DFT results

cubic Mn-Fe-Al compound MnFeAl$_2$ (Fm$\bar{3}$m), neutral iron-on-aluminum antisite defect (FeAl), 32-atom supercell | r2SCAN meta-GGA | D(E) averaged from about 0.4 eV below to about 0.4 eV above E$_F$ 0.653 states/eV per atom | spin polarization P close to the Fermi level -41.27 % | max. atomic spin moment m$_s$ 3.335 Bohr magnetons
orthorhombic potassium gold selenide KAuSe (Cmcm), magnesium at the gold position (MgAu), 1 of 8 replaced | r2SCAN meta-GGA | average distance from the dopant site to its 2 nearest neighbors 2.562 angstrom | atomic volume change ΔΩ/Ω$_0$ -0.338 %